{"compound": "TaN", "space_group": "P-6m2", "system": "K migration by the vacancy mechanism, on Ta's site, paired with a vacancy of Ta", "method": "RPBE on r2SCAN geometries", "remark": "not checked against measurements; a structure wasn't relaxed in its final electronic state", "impurity–vacancy binding energy (positive if attractive) [eV]": 1.04}
{"compound": "cubic yttria", "system": "N_O-F_O complex, charge 0, atom: N with 4 Y at 2.20 to 2.27 Å, part of the defect", "method": "PBEsol ΔSCF on r2SCAN geometries", "remark": "such values missed their lab check", "N 1s XPS chemical shift vs. N on the O site (q = -1) [eV]": 0.38}
{"compound": "amorphous InGaO_x (In/Ga = 1/2)", "system": "non-defective", "method": "HSE06 on r2SCAN geometries", "remark": "such values missed their lab check; a learned potential made the glass", "gallium-71 mean absolute C_Q (max of 8 quenched samples) [MHz]": 19.5, "1σ inter-sample scatter of the mean ⁷¹Ga NQCC magnitude, C_Q, over 8 quenched models [MHz]": 0.8}
{"compound": "F-43m AlP containing 3.8×10²⁰ cm⁻³ of Sn_Al defects (1.56% of Al sites)", "system": "neutral dopants in a periodic supercell, undoped r2SCAN lattice parameters, without SOC", "method": "r2SCAN meta-GGA", "remark": "not checked against measurements", "doping-induced valence band edge shift (aligned at the host cores) [eV]": -0.019, "VBM spectral weight [%]": 99, "Sn character at the top of the valence band [%]": 0.3, "CBM energy of the doped crystal relative to the pristine CBM, after alignment at the host cores [eV]": -0.034, "conduction-band-edge spectral weight after doping [%]": 99, "Sn character at the bottom of the conduction band [%]": 3.0}
{"compound": "monoclinic (P21/c) ZrO2 with Sc on 12.5% of the cation sites and compensating vacancies on 3.12% of the O sites", "system": "clamped to the polar phase's (001) plane at -2% biaxial strain, in its own lowest orientation, one quasi-random Zr28Sc4O62 cell", "method": "r2SCAN+rVV10", "remark": "not checked against measurements; the polar phase is strongly distorted", "energy referenced to the polar Pca21 film [meV per formula unit]": -8.0}
{"compound": "divanadium nitride (V2N)", "space_group": "P-31m", "system": "C_i, another low-energy site, C takes the site of one N and kicks it out, C with 6 V neighbors and 0.01 Å from the nearest ideal N site, host N off-lattice", "method": "PBEsol on rescaled r2SCAN geometries", "remark": "not checked against measurements; the lowest interstitial has a host atom off its site, which may take a high barrier to reach", "relative energy E_rel with respect to the site most favoured by r2SCAN (C with 6 V and 1 N neighbours, host N pushed off its lattice site, no zero-point correction) [eV]": 0.08}
{"compound": "clean (001)-oriented monoclinic HfO2 surface", "system": "surface Hf atom (bonded to 5 O, and to O and F of the adsorbate; 1.2 Å below the adsorbate-free surface's top heavy atom) beside reacted hexafluoroacetylacetone (enol) (split into C5HF6O2 (on Hf and O) and H (on O)), areal coverage of 0.95 per square nanometer", "method": "PBEsol ΔSCF on r2SCAN+rVV10 geometries", "remark": "its lab check passed, but had no case like this; the surface is metastable, as it has a lower form; other products may be lower; less sure for a transition metal in a compound", "binding energy offset of the hafnium 4f7/2 photoemission peak from the substrate's own peak [eV]": 0.08}
{"compound": "H12Si108 model of a-Si:H with 10% H", "system": "reaction Si-Si + HCl → Si-Cl + H-Si of one molecule with one Si-Si bond, at one reaction site screened for a low transition-state energy, with a 2.29 Å bond, first shell of attacked Si: 4 Si, of leaving Si: 4 Si at 62°, 111° and 138° from that bond", "method": "r2SCAN+rVV10", "remark": "a learned potential made the glass; some cells of the glass have a lower form; the attacked bond doesn't fully break", "ZPE correction to the TS energy (relative to the gas-phase molecule and the empty glass) [eV]": -0.06}
{"compound": "SiH2SiH2* → 2 SiH2* on O-precovered, Si-terminated Mo3Si(110) (5.9 O nm⁻²)", "system": "1.35 nm² surface supercell", "method": "harmonic transition-state theory on rev-vdW-DF2", "remark": "this method missed its lab check on clean surfaces' barriers; an adsorbate has partly split; the saddle has no imaginary mode on a rigid slab; the layer rearranges into a higher form than its reference, and a lower one may exist", "log10 of the forward rate coefficient in s⁻¹ at 200 °C": 9.0, "log10 of the forward rate coefficient in s⁻¹ at 300 °C": 9.6, "log10 of the forward rate coefficient in s⁻¹ at 400 °C": 10.1}
{"compound": "(Ga, P)-codoped t-Hf0.5Zr0.5O2 (P42/nmc) with dopants on 6.25% and 6.25% of cation sites, respectively", "system": "no applied stress, one SQS realization with cell contents Hf14Zr14Ga2P2O64", "method": "r2SCAN+rVV10", "remark": "not checked against measurements; the tetragonal cell is distorted, and is tetragonal only on average", "polycrystalline bulk modulus in the Hill approximation [GPa]": 201, "Hill-averaged shear modulus [GPa]": 54}
{"compound": "c-indium(III) oxide", "system": "Sn_In-Mg_In complex, charge +1, spin 1/2, on the In site with 6 O at a mean 2.18 Å and the In site with 6 O at a mean 2.19 Å, about C1 symmetry, nucleus: Mg with 6 O at 2.09 to 2.24 Å, part of the defect, 2.09 Å from the atom with the most spin", "method": "PBEsol on HSE06 geometries", "remark": "the isotropic part lacks core polarization", "A_iso(²⁵Mg) [MHz]": 3.07, "anisotropic ²⁵Mg hyperfine coupling constant b (A∥ = a + 2b) [MHz]": -0.14}
{"compound": "amorphous In-Ga-Zn oxide (In:Ga:Zn = 4:1:1)", "system": "In atom (bonded to 5 O; 3.92 Å from the defect) at an O vacancy holding two H (charge +2; as one H on metal and a hydroxyl; the missing O was bonded to 3 In and 1 Zn; nearest metals In at 2.1 Å, In at 2.3 Å, Zn at 2.3 Å, In at 2.6 Å and Ga at 3.3 Å)", "method": "r2SCAN meta-GGA", "remark": "such values missed their lab check, which had only other elements; a learned potential made the glass", "quadrupole coupling constant C_Q of ¹¹⁵In [MHz]": -106, "quadrupole asymmetry parameter η": 0.55}